| Formula | Symmetry | Theory | Result |
|---|---|---|---|
| MoNbP3Ta | Cm | PET-MAD-S 1.6 (machine-learned potential) | G_Hill 117.2 GPa; Hill Young's modulus EH 287.3 GPa; Poisson's ratio νH in the Hill approximation 0.226; polycrystalline longitudinal sound velocity 6.293 km/s; transverse sound velocity vt of the polycrystalline aggregate 3.745 km/s; elastic-constant Debye temperature TD 496.9 K |
| Ti4Si3Ge | Cm | PET-MAD-S 1.6 (machine-learned potential) | G_Hill 83.50 GPa; Hill Young's modulus EH 208.0 GPa; largest normal-mode wavenumber at the simulation cell's Brillouin-zone center 431.7 cm^-1; excess enthalpy over a mechanical mixture of Cmcm TiSi and Cmcm TiGe 8.732 meV per atom; Poisson's ratio νH in the Hill approximation 0.246; polycrystalline longitudinal sound velocity 7.191 km/s |